Simulation summary

formula & symmetry & system & method & remark & E$_f$ [eV per atom] \\
\hline
ordered Ge$_{0.5}$Si$_{0.5}$O$_2$ & P1, triclinic & P1 ordering, 50% unlike pairs & optB86b-vdW & doubtful: it includes the strain energy of another functional's geometry & -2.26 \\
Sr$_3$As$_4$ & Fdd2, orthorhombic & - & WC & doubtful: it includes the strain energy of another functional's geometry & -1.06 \\
ZrSiC$_2$ & R3m, rhombohedral & - & DFT (LDA) & - & 0.04 \\
Pb4S3Se & P2/c & - & optB86b-vdW & doubtful: it includes the strain energy of another functional's geometry & -0.65 \\
KCdCO3F & P-6m2 & - & DFT (LDA) & - & -1.98 \\
MgYLuGe$_2$ & Cmmm, orthorhombic & - & DFT (r2SCAN) & doubtful: it includes the strain energy of another functional's geometry & -0.84 \\
ordered Mg$_{0.25}$Cd$_{0.5}$Zn$_{0.25}$S & P3m1, trigonal & P3m1 ordering, 20% unlike pairs & WC & doubtful: it includes the strain energy of another functional's geometry & -0.88 \\
CdSnO$_2$ & P4mm, tetragonal & - & DFT (LDA) & - & -1.25 \\
Sr2ZrTiO6 & Amm2 & - & DFT (PBE) & - & -3.20 \\
Ca$_2$ScMnBi$_4$ & P$\bar{4}$m2, tetragonal & - & DFT (PBEsol) & - & -0.46 \\
Sr$_3$SnI$_8$ & P3m1, trigonal & - & rev-vdW-DF2 & - & -1.72 \\
PtPdNi2 & P4mm & - & DFT (r2SCAN) & doubtful: it includes the strain energy of another functional's geometry & -0.04 \\
Al$_2$BiPO$_8$ & P222, orthorhombic & - & PBE+D3(BJ) & - & -1.77 \\
YSc$_2$In$_2$N$_5$ & R3m, rhombohedral & - & MACE-MPA-0 (machine-learned potential) & - & -0.98 \\
Pb$_2$ZrNbO$_6$ & P4mm, tetragonal & - & SevenNet-l3i5 (machine-learned potential) & - & -2.15 \\
Al2TaNbO8 & Cm & - & SevenNet-l3i5 (machine-learned potential) & - & -2.85 \\
HfNiGe2 & Pmc21 & - & RPBE & doubtful: it includes the strain energy of another functional's geometry & -0.27 \\
K6MgTe4 & P63mc & - & DFT (PBE) & - & -1.05 \\
CaAsO$_3$ & Fm$\bar{3}$m, cubic & - & DFT (PBEsol) & - & -1.88 \\
Pb3SnTi2O9 & Cm & - & SevenNet-l3i5+D3(BJ) (machine-learned potential) & - & -2.06 \\
TiSiO4 & Cmmm & - & DFT (r2SCAN) & doubtful: it includes the strain energy of another functional's geometry & -2.98 \\
Os$_2$CdZn$_4$Ga & R$\bar{3}$m, rhombohedral & - & DFT (PBEsol) & doubtful: it includes the strain energy of another functional's geometry & 0.33 \\
Fe$_9$NiPtPd & Pm, monoclinic & - & DFT (PBEsol) & - & 0.05 \\
hexagonal barium zirconium selenide & - & - & DFT (PBE) & - & -1.61 \\
molybdenum diphosphide & P6$_3$/mmc, hexagonal & - & DFT (PBEsol) & - & 0.20 \\
MnBiFe$_2$O$_6$ & R3, rhombohedral & - & DFT (PBEsol) & not the ground state & -1.28 \\
LiMnPO4 & I-4 & - & SCAN & doubtful: it includes the strain energy of another functional's geometry & -2.47 \\
Ge$_4$C & Imma, orthorhombic & - & DFT (PBEsol) & - & 0.63 \\
La7Co2Ag & P4/mbm & - & DFT (PBE) & - & -0.13 \\
ScMn2AlAs & I4mm & - & DFT (PBEsol) & - & -0.39 \\
HfTaO$_4$ & I4$_1$/a, tetragonal & - & revPBE & doubtful: it includes the strain energy of another functional's geometry & -2.64 \\
NaTiAs & P4/nmm, tetragonal & - & PET-OMat-S (machine-learned potential) & - & -0.60 \\